Simulation summary

1. LaPdCu4 (space group R3m), at 9 GPa: PBEsol cell length a 4.879 angstrom, c lattice constant 12.69 angstrom, mass per unit volume 9.511 g/cm^3, ⟨d_NN⟩ 2.570 angstrom, d_min(La–first shell) 2.862 angstrom, distance from La to its farthest first-shell neighbor 3.086 angstrom
2. HgCdSTe (space group #156), +2.4% [0001] uniaxial strain: PBEsol cell length a 4.323 angstrom, c lattice constant 7.340 angstrom, mass per unit volume 6.608 g/cm^3, ⟨d_NN⟩ 2.622 angstrom, d_min(Te–first shell) 2.775 angstrom, distance from Te to its farthest first-shell neighbor 2.841 angstrom